DFT results

Formula; System; Method; Remark; Stable charge state at the a-HfO2 VBM [e]; q(EF = E_CBM), a-HfO2 [e]
oxygen vacancy with 2 incorporated fluorine atoms near the interface of amorphous HfO2 on amorphous Al2O3; 0.1 Å from interface 1 on the amorphous Al2O3 side; r2SCAN; "one site in one model; shallow levels aren't counted; includes a wider rearrangement of the stack; its depth differs with its charge"; 2; 0.00